First-principles data

r2SCAN, harmonic predicts that PdSn₂ (Fm3̄m) has a lowest zone-center optical phonon frequency from r2SCAN (imaginary modes shown as negative) of 126 1/cm, a max. phonon frequency at q = 0 (r2SCAN, without NAC) of 138 1/cm, a lowest r2SCAN phonon frequency at zone-boundary points q = G/2 (negative if imaginary) of 46 1/cm, a r2SCAN most negative phonon frequency (0 if no imaginary modes) of 0 1/cm, a max. phonon freq. (r2SCAN) of 162 1/cm and a ⟨ω_ph⟩ (r2SCAN) of 108 1/cm. DFT-r2SCAN predicts that WCoRu2 (Cmcm) has a ΔE_f of 0.0 eV per atom. DFT-r2SCAN predicts that In₂W₂O₇ (P2₁/c) has a calculated density of 6.96 g/cm^3, a decomposition energy (negative if stable) of 67 meV/atom and an energy of cohesion of 5.62 eV per atom. DFT-r2SCAN gives MnSc₂Se₂S₂ (Cm) a calculated density of 4.03 g/cm^3, a decomposition energy (negative if stable) of 32 meV/atom and an energy of cohesion of 4.94 eV per atom.